## zircon-type LuVO4 [I41/amd]
r2SCAN shifted to the HSE06 gap results
absorption threshold for vertical transitions at α = 1 μm⁻¹: 4.75 eV
computed absorption threshold measured from the band-gap energy: 0.27 eV
absorption threshold for vertical transitions at α = 10 μm⁻¹: 5.17 eV
linear absorption coefficient (direct transitions, 589 nm): 0.00 per μm
limiting efficiency of a 0.5-micrometre-thick solar cell based on the direct absorption spectrum: 0.0 %

## Cd2ZrF8 [I-42m]
r2SCAN shifted to the HSE06 gap results
absorption threshold for vertical transitions at α = 1 μm⁻¹: 7.43 eV
computed absorption threshold measured from the band-gap energy: 0.57 eV
absorption threshold for vertical transitions at α = 10 μm⁻¹: 7.96 eV
linear absorption coefficient (direct transitions, 589 nm): 0.00 per μm
limiting efficiency of a 0.5-micrometre-thick solar cell based on the direct absorption spectrum: 0.0 %

## C9H5ClN2OS [P-1, no. 2]
r2SCAN+rVV10 shifted to the HSE06 gap results
absorption threshold for vertical transitions at α = 1 μm⁻¹: 4.27 eV
computed absorption threshold measured from the band-gap energy: 0.00 eV
absorption threshold for vertical transitions at α = 10 μm⁻¹: 4.29 eV
linear absorption coefficient (direct transitions, 589 nm): 0.00 per μm
limiting efficiency of a 0.5-micrometre-thick solar cell based on the direct absorption spectrum: 0.0 %

## AgAsS2O8 [R-3]
r2SCAN shifted to the HSE06 gap results
absorption threshold for vertical transitions at α = 1 μm⁻¹: 5.12 eV
computed absorption threshold measured from the band-gap energy: 0.22 eV
absorption threshold for vertical transitions at α = 10 μm⁻¹: 5.19 eV
linear absorption coefficient (direct transitions, 589 nm): 0.00 per μm
limiting efficiency of a 0.5-micrometre-thick solar cell based on the direct absorption spectrum: 0.0 %

## AcNaO2 [I41/amd, no. 141]
r2SCAN shifted to the HSE06 gap results
absorption threshold for vertical transitions at α = 1 μm⁻¹: 4.13 eV
computed absorption threshold measured from the band-gap energy: 0.56 eV
absorption threshold for vertical transitions at α = 10 μm⁻¹: 5.37 eV
linear absorption coefficient (direct transitions, 589 nm): 0.00 per μm
limiting efficiency of a 0.5-micrometre-thick solar cell based on the direct absorption spectrum: 0.4 %

## C15H11NO3S [P-1]
r2SCAN+rVV10 shifted to the HSE06 gap results
absorption threshold for vertical transitions at α = 1 μm⁻¹: 3.26 eV
computed absorption threshold measured from the band-gap energy: 0.21 eV
absorption threshold for vertical transitions at α = 10 μm⁻¹: 4.33 eV
linear absorption coefficient (direct transitions, 589 nm): 0.00 per μm
limiting efficiency of a 0.5-micrometre-thick solar cell based on the direct absorption spectrum: 1.4 %

## F6Hg2Mg [P42/mnm, no. 136]
r2SCAN shifted to the HSE06 gap results
absorption threshold for vertical transitions at α = 1 μm⁻¹: 4.38 eV
computed absorption threshold measured from the band-gap energy: 0.80 eV
absorption threshold for vertical transitions at α = 10 μm⁻¹: 5.32 eV
linear absorption coefficient (direct transitions, 589 nm): 0.00 per μm
limiting efficiency of a 0.5-micrometre-thick solar cell based on the direct absorption spectrum: 0.0 %

## gallium nitride (GaN) [P42/mnm, no. 136]
r2SCAN shifted to the HSE06 gap results
absorption threshold for vertical transitions at α = 1 μm⁻¹: 3.22 eV
computed absorption threshold measured from the band-gap energy: 0.03 eV
absorption threshold for vertical transitions at α = 10 μm⁻¹: 4.18 eV
linear absorption coefficient (direct transitions, 589 nm): 0.00 per μm
limiting efficiency of a 0.5-micrometre-thick solar cell based on the direct absorption spectrum: 2.6 %

## CrO7Pb2Te [P21/c, no. 14]
r2SCAN shifted to the HSE06 gap results
absorption threshold for vertical transitions at α = 1 μm⁻¹: 3.32 eV
computed absorption threshold measured from the band-gap energy: 0.09 eV
absorption threshold for vertical transitions at α = 10 μm⁻¹: 3.66 eV
linear absorption coefficient (direct transitions, 589 nm): 0.00 per μm
limiting efficiency of a 0.5-micrometre-thick solar cell based on the direct absorption spectrum: 2.1 %

## BaC2CuO6 [P-1, no. 2]
r2SCAN shifted to the HSE06 gap results
absorption threshold for vertical transitions at α = 1 μm⁻¹: 4.05 eV
computed absorption threshold measured from the band-gap energy: 0.11 eV
absorption threshold for vertical transitions at α = 10 μm⁻¹: 4.64 eV
linear absorption coefficient (direct transitions, 589 nm): 0.00 per μm
limiting efficiency of a 0.5-micrometre-thick solar cell based on the direct absorption spectrum: 0.0 %

## AtCaF [P4/nmm, no. 129]
r2SCAN shifted to the HSE06 gap+SOC results
absorption threshold for vertical transitions at α = 1 μm⁻¹: 3.37 eV
computed absorption threshold measured from the band-gap energy: 0.12 eV
absorption threshold for vertical transitions at α = 10 μm⁻¹: 4.02 eV
linear absorption coefficient (direct transitions, 589 nm): 0.00 per μm
limiting efficiency of a 0.5-micrometre-thick solar cell based on the direct absorption spectrum: 1.9 %

## FeSb(P2O7)2 [Pna21]
r2SCAN+U shifted to the HSE06 gap results
absorption threshold for vertical transitions at α = 1 μm⁻¹: 4.25 eV
computed absorption threshold measured from the band-gap energy: 0.02 eV
absorption threshold for vertical transitions at α = 10 μm⁻¹: 4.39 eV
linear absorption coefficient (direct transitions, 589 nm): 0.00 per μm
limiting efficiency of a 0.5-micrometre-thick solar cell based on the direct absorption spectrum: 0.0 %

## BiCaCl6Li [P-31c, no. 163]
r2SCAN+rVV10 shifted to the HSE06 gap results
absorption threshold for vertical transitions at α = 1 μm⁻¹: 5.06 eV
computed absorption threshold measured from the band-gap energy: 0.00 eV
absorption threshold for vertical transitions at α = 10 μm⁻¹: 5.14 eV
linear absorption coefficient (direct transitions, 589 nm): 0.00 per μm
limiting efficiency of a 0.5-micrometre-thick solar cell based on the direct absorption spectrum: 0.0 %

## CdCl6K2Pb [P4mm, no. 99]
r2SCAN shifted to the HSE06 gap+SOC results
absorption threshold for vertical transitions at α = 1 μm⁻¹: 3.30 eV
computed absorption threshold measured from the band-gap energy: 0.24 eV
absorption threshold for vertical transitions at α = 10 μm⁻¹: 3.40 eV
linear absorption coefficient (direct transitions, 589 nm): 0.00 per μm
limiting efficiency of a 0.5-micrometre-thick solar cell based on the direct absorption spectrum: 2.1 %

## K2Mn(SeO4)2·2H2O [P-1]
r2SCAN+U shifted to the HSE06 gap results
absorption threshold for vertical transitions at α = 1 μm⁻¹: 4.92 eV
computed absorption threshold measured from the band-gap energy: 0.70 eV
absorption threshold for vertical transitions at α = 10 μm⁻¹: 5.43 eV
linear absorption coefficient (direct transitions, 589 nm): 0.00 per μm
limiting efficiency of a 0.5-micrometre-thick solar cell based on the direct absorption spectrum: 0.0 %

## C6H14Mo2N2O8S4Zn [P21, no. 4]
r2SCAN+rVV10 shifted to the HSE06 gap results
absorption threshold for vertical transitions at α = 1 μm⁻¹: 3.69 eV
computed absorption threshold measured from the band-gap energy: 0.02 eV
absorption threshold for vertical transitions at α = 10 μm⁻¹: 3.94 eV
linear absorption coefficient (direct transitions, 589 nm): 0.00 per μm
limiting efficiency of a 0.5-micrometre-thick solar cell based on the direct absorption spectrum: 0.4 %

## Y3CuGeS7 [P63]
r2SCAN shifted to the HSE06 gap results
absorption threshold for vertical transitions at α = 1 μm⁻¹: 3.12 eV
computed absorption threshold measured from the band-gap energy: 0.26 eV
absorption threshold for vertical transitions at α = 10 μm⁻¹: 3.56 eV
linear absorption coefficient (direct transitions, 589 nm): 0.00 per μm
limiting efficiency of a 0.5-micrometre-thick solar cell based on the direct absorption spectrum: 3.3 %

## BeGaAlSe4 [I-4]
r2SCAN shifted to the HSE06 gap results
absorption threshold for vertical transitions at α = 1 μm⁻¹: 2.88 eV
computed absorption threshold measured from the band-gap energy: 0.08 eV
absorption threshold for vertical transitions at α = 10 μm⁻¹: 3.63 eV
linear absorption coefficient (direct transitions, 589 nm): 0.00 per μm
limiting efficiency of a 0.5-micrometre-thick solar cell based on the direct absorption spectrum: 5.9 %

## C4H4BrCsN2O3 [P21/c, no. 14]
r2SCAN+rVV10 shifted to the HSE06 gap results
absorption threshold for vertical transitions at α = 1 μm⁻¹: 4.49 eV
computed absorption threshold measured from the band-gap energy: 0.08 eV
absorption threshold for vertical transitions at α = 10 μm⁻¹: 6.07 eV
linear absorption coefficient (direct transitions, 589 nm): 0.00 per μm
limiting efficiency of a 0.5-micrometre-thick solar cell based on the direct absorption spectrum: 0.0 %

## RbMnF4·H2O [C2/c, no. 15]
r2SCAN+U shifted to the HSE06 gap results
absorption threshold for vertical transitions at α = 1 μm⁻¹: 3.92 eV
computed absorption threshold measured from the band-gap energy: 0.13 eV
absorption threshold for vertical transitions at α = 10 μm⁻¹: 6.57 eV
linear absorption coefficient (direct transitions, 589 nm): 0.00 per μm
limiting efficiency of a 0.5-micrometre-thick solar cell based on the direct absorption spectrum: 0.1 %

## ammonium tetrafluorogallate (NH4GaF4) [I4/mcm, no. 140]
r2SCAN+rVV10 shifted to the HSE06 gap results
absorption threshold for vertical transitions at α = 1 μm⁻¹: 8.32 eV
computed absorption threshold measured from the band-gap energy: 0.47 eV
absorption threshold for vertical transitions at α = 10 μm⁻¹: 8.70 eV
linear absorption coefficient (direct transitions, 589 nm): 0.00 per μm
limiting efficiency of a 0.5-micrometre-thick solar cell based on the direct absorption spectrum: 0.0 %

## HoO12P4Rb [P21/c, no. 14]
r2SCAN shifted to the HSE06 gap results
remark: 4f levels left out
absorption threshold for vertical transitions at α = 1 μm⁻¹: 8.33 eV
computed absorption threshold measured from the band-gap energy: 0.76 eV
absorption threshold for vertical transitions at α = 10 μm⁻¹: 8.68 eV
linear absorption coefficient (direct transitions, 589 nm): 0.00 per μm
limiting efficiency of a 0.5-micrometre-thick solar cell based on the direct absorption spectrum: 0.0 %

## C22H25NO5S [P1]
r2SCAN+rVV10 shifted to the HSE06 gap results
absorption threshold for vertical transitions at α = 1 μm⁻¹: 4.70 eV
computed absorption threshold measured from the band-gap energy: 0.00 eV
absorption threshold for vertical transitions at α = 10 μm⁻¹: 4.75 eV
linear absorption coefficient (direct transitions, 589 nm): 0.00 per μm
limiting efficiency of a 0.5-micrometre-thick solar cell based on the direct absorption spectrum: 0.0 %

## CdCl6Mg2 [C2/m, no. 12]
r2SCAN+rVV10 shifted to the HSE06 gap results
absorption threshold for vertical transitions at α = 1 μm⁻¹: 5.87 eV
computed absorption threshold measured from the band-gap energy: 0.22 eV
absorption threshold for vertical transitions at α = 10 μm⁻¹: 6.42 eV
linear absorption coefficient (direct transitions, 589 nm): 0.00 per μm
limiting efficiency of a 0.5-micrometre-thick solar cell based on the direct absorption spectrum: 0.0 %